Computed values

Formula  Space group  Case  Theory  Remark  Result
L12 ZrPt3  Pm-3m  (111) surface, 4.6 Å film  DFT-HSE06  -  computed band gap 0.0 eV
trigonal HfZrCTe  #164  (11-20) facet, 7.0 Å thick  MACE-MPA-0 (machine-learned potential)  -  surface energy 1.4 J/m2
8H-ZnS  #186  Re_Zn (site 2 of 4), 1/24 substitution  DFT-PBEsol  doubtful: the moment doesn't fit the electron count, so bands are partly filled on this k-mesh  net spin moment of the cell 0.625 μB; largest spin moment on one atom 0.244 μB
breyite (CaSiO3)  #2  Sc_Ca (site 1 of 3), 1/6 substitution  DFT-r2SCAN  -  lattice constant a 6.586 Å; lattice constant b 6.660 Å; lattice constant c 9.154 Å; mean distance from the doped site to its 6 nearest neighbours 2.276 Å; change in volume per atom -1.917 %
monoclinic Mg2CdZnSe4  #8  -  DFT-PBEsol  -  lowest optical phonon at the zone centre (negative if imaginary) 39.48 cm⁻¹
orthorhombic Na5LiBi2O8  #65  -  DFT (LDA)  doubtful: it includes the strain energy of another functional's geometry  energy of mixing from Li3BiO4 and Na3BiO4 in the I4/mmm structure 10.02 meV/atom
orthorhombic SmSeO3Cl  #62  -  HLE17  -  largest spin moment on one atom 5.100 μB
VMoSi4  Cmme  -  DFT-r2SCAN  -  bulk modulus 202 GPa